ScInAl2N4 in I-4, -2.4% uniaxial strain along [001]
functional: PBEsol
frequency of the lowest Γ-point optical mode (negative values denote imaginary frequencies): 189.8 cm-1
direction-averaged optical dielectric constant: 6.028
orientationally averaged refractive index in the long-wavelength limit: 2.455
birefringence Δn (n_e − n_o): -0.051

Cu2SnS3 in Cc, +1% biaxial strain in the (001) plane
functional: LDA
theoretical E_g: 0.00 eV

AlB3N2As2 in Pmm2, no. 25, on the lattice of AlB3N2P2
functional: r²SCAN+rVV10
near-Fermi-level density of states (DOS, window half-width ≈ 0.2 eV): 0.156 states/eV per atom

TiTaRu2 in P4/mmm, +1% uniaxial strain along [001]
functional: PBEsol
near-Fermi-level density of states (DOS, window half-width ≈ 0.2 eV): 0.784 states/eV per atom
average Fermi velocity: 3.319 10⁵ m/s
strain energy per atom: 0.448 meV/atom
longitudinal stress in uniaxial tension (+) or compression (−): 1.534 GPa

Zn5MgO6 in P3m1, no. 156, +1% biaxial strain in the (0001) plane
functional: PET-OMAD-S (machine-learned potential)
cell volume per atom: 11.9 Å3/atom

VHfCN in R3m, no. 160
functional: LDA
near-Fermi-level density of states (DOS, window half-width ≈ 0.2 eV): 0.429 states/eV per atom
average Fermi velocity: 4.162 10⁵ m/s

SnAuIn2 in P3m1, no. 156
functional: SevenNet-l3i5 (machine-learned potential)
cell volume per atom: 26.0 Å3/atom

ordered AlP0.25As0.5Sb0.25 in R3m, no. 160
functional: PBE
remark: doubtful: it includes the strain energy of another functional's geometry
enthalpy of formation: -0.40 eV per atom